Calculated properties

Within PET-MAD-S 1.6 (machine-learned potential), Sb substituting for Se (site 2 of 2) in NbSe2 (space group Cm) (1 in 24) (remark: doubtful: it includes the strain energy of another functional's geometry) is found to have a substitution energy of 2.07 eV. Within r²SCAN, tetragonal Pd₂Pt₉Ru (space group P4/mmm) is found to have a lattice constant a of 3.911 Å and a lattice constant c of 11.80 Å. A thin (110)-oriented layer of Co₂Ir₃W (slab thickness of about 8 Å, indexed in the ordered cell, Co atoms nearest the surface replaced with Ru) was studied in r²SCAN, where its density of states within about 0.2 eV of the Fermi level equals 1.108 states/eV per atom, its spin polarisation near the Fermi level equals -12.63 % and its largest spin moment on one atom equals 1.834 μB. Ba4AsBr5 (space group Immm) was studied in r²SCAN+rVV10, where its volume equals 39.6 Å³ per atom. The (110) surface of Ti3W2Zn (space group P4/mmm) (4.5 Å film) was studied in r²SCAN, where its surface energy equals 2.37 J/m². Within vdW-DF, tetragonal MnK₂I₅(1 0 0) (space group I4mm) (d_slab = 12.5 Å) is found to have an ionization energy of 5.83 eV. Within r²SCAN+rVV10, a (0 0 1) slab of Ruddlesden–Popper potassium tetrafluoronickelate(II) (d_slab = 6.5 Å) (remark: not the ground state) is found to have an ionization energy of 4.30 eV. Within r²SCAN+rVV10, Ti substituting for Sn in L12 Ni3Sn (space group Pm-3m) (12.5% Ti) is found to have a density of states within about 0.4 eV of the Fermi level of 0.721 states/eV per atom. A neutral vacant lead site (site 3 of 8) in monoclinic Pb₈S₃Se₃Te₂ (space group Pm) (32-atom host supercell) was studied in HSE (remark: doubtful: the cells may differ in a second way, such as a distortion that only some of them made, so their differences needn't come from the stated change), where its computed widest gap near the Fermi level equals 0.972 eV and its computed gap between filled and empty levels equals 0.000 eV. tetragonal NiRuScSi₂(1 0 0) (space group I-4m2) (d_slab = 9.6 Å) was studied in GGA-PBEsol, where its density of states within about 0.2 eV of the Fermi level equals 0.543 states/eV per atom. Within GGA-PBEsol, Bi substituting for Sn in Mg2SnZnO4 (space group Pm) (1 in 4) is found to have a computed widest gap near the Fermi level of 1.053 eV and a computed gap between filled and empty levels of 0.000 eV. Within HSE, a neutral Zr-on-Ga antisite in Zr4GaC2 (space group Cmcm) (42-atom cell, from the pure elements) (remark: doubtful: it includes the strain energy of another functional's geometry) is found to have a formation energy of 3.56 eV.